Calculated properties

We ran PBEsol on P substituting for C in HfZr3CN3 (P3m1) (1 in 4) and found that its D(E) averaged from about 0.4 eV below to about 0.4 eV above EF is 0.269 states/eV per atom.

When InAl3 (P63/mmc) is calculated with AM05 (remark: doubtful), the D(E) averaged from about 0.2 eV below to about 0.2 eV above EF is 0.384 states/eV per atom.

We ran r2SCAN on an In-on-Sn substitution in Sn₂HfGeO₈ (Immm, orthorhombic) (substituted fraction x = 1/4) and found that its lattice constant a is 6.287 angstrom, its b is 6.685 angstrom, its c lattice constant is 6.684 angstrom, its mean distance between the dopant and its 6 nearest neighbours is 2.137 angstrom and its relative variation of the volume per atom is 1.410 %.

We ran LDA on a (100)-oriented surface of FePCl (Pmn2₁, orthorhombic) (8.3 Å slab) (remark: doubtful: it includes the strain energy of another functional's geometry) and found that its surface energy is 1.22 J m-2.

When Ba₂Pd₇Hg₃O₁₄ (barium palladium mercury oxide) (C2/m, monoclinic) is calculated with PBE, the lattice constant a is 10.77 angstrom, the b is 6.438 angstrom and the c lattice constant is 10.97 angstrom.

We ran optB86b-vdW on a (001)-oriented surface of B-Ta₂O₅ (C2/c, monoclinic) (5.4 Å slab) and found that its ionization potential (IP) is 7.66 eV.

When Ba₄SnPb₃S₈ (barium tin lead sulfide) (P1, triclinic) is calculated with PBE, the volume per atom is 31.5 Å³ per atom.

When Al₂In₂SeS₅ (C2, monoclinic) is calculated with PBEsol, the D_calc is 4.339 g/cm³, the mean nearest-neighbour distance is 2.455 angstrom, the lattice constant a is 11.04 angstrom, the b is 6.381 angstrom, the c lattice constant is 6.794 angstrom and the conventional unit-cell parameter β is 123.2 deg.

When a neutral Pt-on-Ge antisite in PtPdGeSi (Pmn21) (32-atom cell, from the pure elements) is calculated with PET-OMAD-S (machine-learned potential), the defect formation enthalpy ΔHf is 0.68 eV.

We ran SevenNet-0+D3(BJ) (machine-learned potential) on a neutral Zn-on-Se antisite in zinc-blende ZnSe (F-43m) (32-atom cell, Zn-rich) and found that its defect formation enthalpy ΔHf is 1.88 eV.

When a sheet of ZrHfSe₂S₂ is calculated with LAK, the electron affinity is 5.16 eV.

When HfSiC₂ (P6₃mc, hexagonal) is calculated with PET-OMat-S (machine-learned potential), the C44 is 21.84 GPa.

We ran vdW-DF on lacunar spinel GaMo₄S₈ (F4̄3m, cubic) and found that its maximum atom-resolved spin moment is 0.183 μB.

When a (0001)-oriented surface of rhombohedral Sb (14.7 Å slab) is calculated with r2SCAN, the D(E) averaged from about 0.2 eV below to about 0.2 eV above EF is 0.099 states/eV per atom.

When a (110)-oriented surface of Fe₂CoNi intermetallic (P4/mmm, tetragonal) (8.1 Å slab) is calculated with WC (remark: doubtful: it includes the strain energy of another functional's geometry), the surface energy is 2.43 J m-2.

When a neutral Bi-site vacancy (site 2 of 2) in BiSbTe₃ (Pmc2₁, orthorhombic) (40-site supercell, all Δμ = 0 relative to the elemental phases) is calculated with r²SCAN+D4 (remark: doubtful: it includes the strain energy of another functional's geometry), the defect formation enthalpy ΔHf is 1.80 eV.

As measured, LiF (Fm-3m) has a band gap of 13.6 eV (NaCl structure). We ran HSE06@PBE on LiF (lithium fluoride) and found that its calculated band gap is 11.04 eV.

When a Fe-on-Ir substitution in ThIr₃B₂ (thorium iridium boride) (P6/mmm, hexagonal) (substituted fraction x = 1/18) is calculated with PBEsol, the D(E) averaged from about 0.4 eV below to about 0.4 eV above EF is 0.429 states/eV per atom.

When CdZnTe2 (R3m) is calculated with MACE-MPA-0 (machine-learned potential), the volume per atom is 33.2 Å³ per atom.

When the (100) surface of CaLi2 (I4/mmm) (17.1 Å film) is calculated with PBE, the D(E) averaged from about 0.2 eV below to about 0.2 eV above EF is 0.821 states/eV per atom.

We ran HSEsol on a (010)-oriented surface of GeSi₅ (Imm2, orthorhombic) (H-passivated thin film, t = 11.6 Å) and found that its electron affinity is 3.49 eV.

When a (010) film of WRuO₄ (tungsten ruthenium oxide) (~14 Å thick ({110} of the parent tetragonal lattice), outermost O replaced by Se) is calculated with r²SCAN+SOC, the electron work function is 4.78 eV.

We ran PBE on a (100)-oriented surface of MnSnGe (manganese tin germanide) (P4/nmm, tetragonal) (4.3 Å slab) (remark: not the ground state) and found that its mean nearest-neighbour distance is 2.653 angstrom, its geometric slab thickness excluding atomic radii is 2.403 angstrom and its minimum interatomic distance is 2.573 angstrom.

We ran MACE-MPA-0 (machine-learned potential) on an Au-on-Mg substitution in akimotoite (MgSiO₃) (substituted fraction x = 1/14) and found that its substitution energy is 7.68 eV.